Compound; Case; Method; Remark; Result
SiCl2I* → SiCl2* + I* on Si/Ti-terminated Ti5Si3(0001); -; harmonic transition-state theory on rev-vdW-DF2; "this method missed its lab check on barriers; the program warned about an electronic state"; "log10 of the forward rate constant in s⁻¹ at 200 °C 6.1; log10 of the forward rate constant in s⁻¹ at 300 °C 7.2; log10 of the forward rate constant in s⁻¹ at 400 °C 8.0; lg(k_rev/s⁻¹) at 300 °C, site-normalised, unit coverages -5.8"
reaction MoHCp(CO)3* → MoH(cyclo[CCHCHCHCH])(CO)3* + H* on Mo(110) precovered with 9.1 CO per nm²; supercell area of 1.75 nm²; harmonic transition-state theory on r²SCAN+rVV10//rev-vdW-DF2; "the same calculation in rev-vdW-DF2 missed its lab check on clean surfaces' barriers; the barrier may be too high, as the path starts above the reactants' lowest state; a lower path, on which other bonds change too, may exist; may be too fast, as any rise to the separated fragments isn't counted"; "log10 of the forward rate constant in s⁻¹ at 200 °C -17.4; log10 of the forward rate constant in s⁻¹ at 300 °C -12.0; log10 of the forward rate constant in s⁻¹ at 400 °C -8.1"
SiH3CH2CHCH2* fragmentation step giving CH2CHCH2* + SiH3* on a CoSi2(110) slab with an Co/Si mixed termination; -; harmonic transition-state theory on optB88-vdW//rev-vdW-DF2; "the same calculation in rev-vdW-DF2 missed its lab check on barriers; the path may rise further; it probably has a faster way to split; only an estimate, as no saddle converged"; "log10 of the forward rate constant in s⁻¹ at 200 °C -0.4; log10 of the forward rate constant in s⁻¹ at 300 °C 1.7; log10 of the forward rate constant in s⁻¹ at 400 °C 3.3; lg(k_rev/s⁻¹) at 300 °C, site-normalised, unit coverages -0.4; log10 of the probability of reaction per surface impingement from the gas at 300 °C -4.0"
iodine loss from adsorbed SiH3I (SiH3I* → SiH3* + I*) on the Si/Ti-terminated C54-TiSi2(131) slab with bulk axes a < b < c; -; harmonic transition-state theory on RPBE//rev-vdW-DF2; "it probably has a faster way to split; no saddle, as the path falls straight to the products"; "log10 of the forward rate constant in s⁻¹ at 200 °C 12.1; log10 of the forward rate constant in s⁻¹ at 300 °C 12.2; log10 of the forward rate constant in s⁻¹ at 400 °C 12.3; lg(k_rev/s⁻¹) at 300 °C, site-normalised, unit coverages 2.2; log10 of the probability of reaction per surface impingement from the gas at 300 °C 0.0"
the reaction Al(MeCp)I* → AlI* + (MeCp)* on Al-terminated D023-ZrAl3(110); -; harmonic transition-state theory on RPBE//rev-vdW-DF2; -; "log10 of the forward rate constant in s⁻¹ at 200 °C 7.9; log10 of the forward rate constant in s⁻¹ at 300 °C 8.6; log10 of the forward rate constant in s⁻¹ at 400 °C 9.2; lg(k_rev/s⁻¹) at 300 °C, site-normalised, unit coverages 8.7"
reaction Al(CH3CH(CH2)CH3)(EtCp)* → Al(CH3CH(CH2)CH3)* + (EtCp)* on Al-terminated NiAl(100); -; harmonic transition-state theory on r²SCAN+rVV10//rev-vdW-DF2; "the same calculation in rev-vdW-DF2 missed its lab check on barriers; an adsorbate's ring lies on the surface, and has nearly left its metal; no saddle, as the path falls straight to the products"; "log10 of the forward rate constant in s⁻¹ at 200 °C 12.7; log10 of the forward rate constant in s⁻¹ at 300 °C 12.8; log10 of the forward rate constant in s⁻¹ at 400 °C 12.8"
CHCCHC(ads) → CCHCC(ads) + H(ads) on the Ir(100) surface; -; harmonic transition-state theory on rev-vdW-DF2; this method missed its lab check on barriers; "log10 of the forward rate constant in s⁻¹ at 200 °C 3.3; log10 of the forward rate constant in s⁻¹ at 300 °C 5.0; log10 of the forward rate constant in s⁻¹ at 400 °C 6.3; lg(k_rev/s⁻¹) at 300 °C, site-normalised, unit coverages 6.9"
the reaction cyclo[CCH(O)CH2CH2CCHCH2CH2]* → cyclo[CCH(O)CH2CH2CCHCHCH2]* + H* on Rh(100); -; harmonic transition-state theory on r²SCAN+rVV10//rev-vdW-DF2; "the same calculation in rev-vdW-DF2 missed its lab check on barriers; the path may rise further; only an estimate, as no saddle converged"; "log10 of the forward rate constant in s⁻¹ at 200 °C 10.2; log10 of the forward rate constant in s⁻¹ at 300 °C 10.7; log10 of the forward rate constant in s⁻¹ at 400 °C 11.0; lg(k_rev/s⁻¹) at 300 °C, site-normalised, unit coverages 3.8"
N(CH3)2* → CH3NCH2* + H* on θ-CuAl2(101) (Al/Cu-terminated); -; harmonic transition-state theory on rev-vdW-DF2; this method missed its lab check on barriers; "log10 of the forward rate constant in s⁻¹ at 200 °C -1.5; log10 of the forward rate constant in s⁻¹ at 300 °C 1.1; log10 of the forward rate constant in s⁻¹ at 400 °C 3.0; lg(k_rev/s⁻¹) at 300 °C, site-normalised, unit coverages 4.7"
CH3CH(CH2)OH(ads) → CH3C(CH2)OH(ads) + H(ads) on the Pt(111) surface; -; harmonic transition-state theory on rev-vdW-DF2; this method missed its lab check on barriers; "log10 of the forward rate constant in s⁻¹ at 200 °C 11.5; log10 of the forward rate constant in s⁻¹ at 300 °C 11.9; log10 of the forward rate constant in s⁻¹ at 400 °C 12.1; lg(k_rev/s⁻¹) at 300 °C, site-normalised, unit coverages 7.1"
the reaction Pt(CH3)3(Cp)* → Pt(CH3)2(Cp)* + CH3* on Si-terminated PtSi(011) (axes b < a < c) precovered with 2.5 H per nm²; 1.58 nm² cell; harmonic transition-state theory on RPBE//rev-vdW-DF2; "only an estimate, as no saddle converged; may be too fast, as any rise to the separated fragments isn't counted; the reactant is unbound in this method, so this means little"; "log10 of the forward rate constant in s⁻¹ at 200 °C 6.8; log10 of the forward rate constant in s⁻¹ at 300 °C 7.9; log10 of the forward rate constant in s⁻¹ at 400 °C 8.7"
the reaction H2O* → OH* + H* on Ru(0001) precovered with 1.3 cod per nm²; 1.59 nm² cell, cod: 1,5-cyclooctadiene; harmonic transition-state theory on optB88-vdW//rev-vdW-DF2; the same calculation in rev-vdW-DF2 missed its lab check on clean surfaces' barriers; "log10 of the forward rate constant in s⁻¹ at 200 °C 6.5; log10 of the forward rate constant in s⁻¹ at 300 °C 7.6; log10 of the forward rate constant in s⁻¹ at 400 °C 8.3; lg(k_rev/s⁻¹) at 300 °C, site-normalised, unit coverages 3.4"
reaction Ta((CH3)3CN)(N(CH3)2)(NH2)* → Ta((CH3)3CN)(HN(CH3)2)(NH)* on N-terminated ε-TaN(10-11); -; harmonic transition-state theory on RPBE//rev-vdW-DF2; -; "log10 of the forward rate constant in s⁻¹ at 200 °C -2.2; log10 of the forward rate constant in s⁻¹ at 300 °C 0.4; log10 of the forward rate constant in s⁻¹ at 400 °C 2.3; decadic logarithm of the backward rate coefficient in s⁻¹ at 300 °C 0.7"
reaction RuCp2* → Ru(Cp)* + (Cp)* on Al/Ru-terminated RuAl(110); -; harmonic transition-state theory on rev-vdW-DF2; "this method missed its lab check on barriers; the path may rise further; only an estimate, as no saddle converged"; "log10 of the forward rate constant in s⁻¹ at 200 °C -6.2; log10 of the forward rate constant in s⁻¹ at 300 °C -2.9; log10 of the forward rate constant in s⁻¹ at 400 °C -0.7; lg(k_rev/s⁻¹) at 300 °C, site-normalised, unit coverages -20.2; log10 of the probability of reaction per surface impingement from the gas at 300 °C -11.9"
CH3* → CH2* + H* on the Si-terminated Mo5Si3(110) surface; -; harmonic transition-state theory on rev-vdW-DF2; "this method missed its lab check on barriers; the barrier may be too low, as DFT didn't follow the whole path"; "log10 of the forward rate constant in s⁻¹ at 200 °C 4.6; log10 of the forward rate constant in s⁻¹ at 300 °C 6.1; log10 of the forward rate constant in s⁻¹ at 400 °C 7.1; lg(k_rev/s⁻¹) at 300 °C, site-normalised, unit coverages 5.5"
the reaction Ni(Me-amd)* → Ni* + Me-amd* on Si-terminated NiSi2(111) precovered with 15.6 Ni per nm²; 1.15 nm² cell, Me-amd: N,N'-dimethylacetamidinate; harmonic transition-state theory on optB88-vdW//rev-vdW-DF2; "the same calculation in rev-vdW-DF2 missed its lab check on clean surfaces' barriers; the saddle has no imaginary mode on a rigid slab"; "log10 of the forward rate constant in s⁻¹ at 200 °C 7.4; log10 of the forward rate constant in s⁻¹ at 300 °C 8.2; log10 of the forward rate constant in s⁻¹ at 400 °C 8.9; lg(k_rev/s⁻¹) at 300 °C, site-normalised, unit coverages 9.7"
CH3CH(CH3)NCHCHNC(CH3)CH3 + O → CH3CH(CH3)NCHCNC(CH3)CH3 + OH reaction with all species adsorbed on Ni(111); -; harmonic transition-state theory on optB88-vdW//rev-vdW-DF2; the same calculation in rev-vdW-DF2 missed its lab check on barriers; "log10 of the forward reaction rate per site in s⁻¹ at unit coverages and 200 °C 3.6; log10 of the forward reaction rate per site in s⁻¹ at unit coverages and 300 °C 5.3; log10 of the forward reaction rate per site in s⁻¹ at unit coverages and 400 °C 6.6; lg(k_rev/s⁻¹) at 300 °C, site-normalised, unit coverages 4.7"
reaction SiH3Cl* → SiH2Cl* + H* on Si-terminated tetragonal MoSi2(112) precovered with 4.0 PF3 per nm²; supercell area of 1.24 nm²; harmonic transition-state theory on optB88-vdW//rev-vdW-DF2; "the same calculation in rev-vdW-DF2 missed its lab check on clean surfaces' barriers; an adsorbed state may be short-lived; the layer has a lower arrangement that the search missed; the search may have missed a lower arrangement of the layer"; "log10 of the forward rate constant in s⁻¹ at 200 °C 6.4; log10 of the forward rate constant in s⁻¹ at 300 °C 7.3; log10 of the forward rate constant in s⁻¹ at 400 °C 7.9"
the reaction AlCpI* → Al(Cp)* + I* on Al-terminated Ni2Al3(10-11); -; harmonic transition-state theory on r²SCAN+rVV10//rev-vdW-DF2; the same calculation in rev-vdW-DF2 missed its lab check on barriers; "log10 of the forward rate constant in s⁻¹ at 200 °C 11.3; log10 of the forward rate constant in s⁻¹ at 300 °C 11.5; log10 of the forward rate constant in s⁻¹ at 400 °C 11.6; lg(k_rev/s⁻¹) at 300 °C, site-normalised, unit coverages 8.3"
reaction Al(iPr-amd)Cl2* → Al(iPr-amd)Cl* + Cl* on Al/Cu-terminated η2-CuAl(001) (axes b < c < a); iPr-amd: N,N'-diisopropylacetamidinate; harmonic transition-state theory on optB88-vdW//rev-vdW-DF2; the same calculation in rev-vdW-DF2 missed its lab check on barriers; "log10 of the forward rate constant in s⁻¹ at 200 °C 12.5; log10 of the forward rate constant in s⁻¹ at 300 °C 12.5; log10 of the forward rate constant in s⁻¹ at 400 °C 12.5; lg(k_rev/s⁻¹) at 300 °C, site-normalised, unit coverages 8.1; log10 of the probability of reaction per surface impingement from the gas at 300 °C 0.0"
reaction CO* → C* + O* on Ni-terminated δ-Ni2Si(100) (axes b < a < c) precovered with 5.7 CO per nm²; supercell area of 1.05 nm²; harmonic transition-state theory on RPBE//rev-vdW-DF2; -; "log10 of the forward rate constant in s⁻¹ at 200 °C -15.0; log10 of the forward rate constant in s⁻¹ at 300 °C -10.4; log10 of the forward rate constant in s⁻¹ at 400 °C -7.1; lg(k_rev/s⁻¹) at 300 °C, site-normalised, unit coverages 7.2; log10 of the probability of reaction per impinging gas molecule at 300 °C, provided the layer does not block it -17.3"
dissociation of adsorbed Co(CH2CHCH2)(CO)3 into adsorbed Co(CH2CHCH)(CO)3 and H on Co/Si-terminated CoSi(100) at a preadsorbed Si coverage of 14.1 nm⁻²; supercell area of 1.56 nm²; harmonic transition-state theory on RPBE//rev-vdW-DF2; "the surface itself rearranges; the reactant is unbound in this method, so this means little"; "log10 of the forward rate constant in s⁻¹ at 200 °C 7.2; log10 of the forward rate constant in s⁻¹ at 300 °C 8.3; log10 of the forward rate constant in s⁻¹ at 400 °C 9.1"